First-principles data

rhombohedral HfO6Sc2Sr (space group R3, no. 146) by PBEsol -> formation energy from the elements -3.5 eV/atom
monoclinic CdMg2S2Se2Zn (space group Cm, no. 8) by r²SCAN+D3(BJ)-ATM (remark: doubtful: it includes the strain energy of another functional's geometry) -> formation energy from the elements -1.2 eV/atom
tetragonal EuGe3Ni (space group I4mm, no. 107) by PBEsol -> formation energy from the elements -0.6 eV/atom
monoclinic InLuO8Sb2 (space group Cm, no. 8) by r²SCAN+D3(BJ)-ATM (remark: doubtful: it includes the strain energy of another functional's geometry) -> formation energy from the elements -2.1 eV/atom